Q: What does HSE06 give for a neutral Ti vacancy (next to 3 As, 3 Ga and 2 Ti) in Ti10Ga3As3 [P-62m] (48-atom cell)?
A: The DOS near E$_F$ (about ±0.4 eV) is 0.467 states/eV per atom.

Task: estimate the PBEsol result for tetragonal Ni$_2$Pd$_2$GeSi [No. 99].
Answer: DOS near E$_F$ (about ±0.4 eV) 0.206 states/eV per atom

Q: What does r2SCAN give for Mg substituting for Ti in Ti6PdSb [Pm-3] (16.7% Mg)?
A: The DOS near E$_F$ (about ±0.4 eV) is 0.984 states/eV per atom.

Q: What does optB88-vdW give for a neutral indium-on-barium antisite in tetragonal Sn$_3$InAg$_4$Ba$_2$ [No. 115] (30-atom supercell)?
A: The DOS near E$_F$ (about ±0.4 eV) is 0.495 states/eV per atom.

Task: estimate the HSE06 result for hafnium at the titanium position (next to 12 Mo and 2 Ti) in orthorhombic Mo$_{13}$Ti$_3$ [No. 38] (sublattice concentration 1/6).
Answer: DOS near E$_F$ (about ±0.4 eV) 0.515 states/eV per atom

Q: What does PBEsol give for a neutral gold-on-hafnium antisite in tetragonal AuHf$_4$S$_8$ [No. 119] (26-atom supercell)?
A: The DOS near E$_F$ (about ±0.4 eV) is 0.203 states/eV per atom.

Task: estimate the r2SCAN result for a neutral germanium-on-silicon antisite (site 2 of 8) in triclinic Sn$_3$Ge$_3$Si$_8$ [No. 1] (42-atom supercell).
Answer: DOS near E$_F$ (about ±0.4 eV) 0.040 states/eV per atom

Task: estimate the r2SCAN result for a neutral Mn-on-V antisite (8-fold site) in V3WMn4 [Pmmm] (32-atom cell) (remark: doubtful).
Answer: DOS near E$_F$ (about ±0.4 eV) 0.595 states/eV per atom, degree of spin polarisation around E$_F$ -5.58 %, total spin magnetic moment of the cell 5.891 μ_B and maximum site-projected spin moment 3.377 μ_B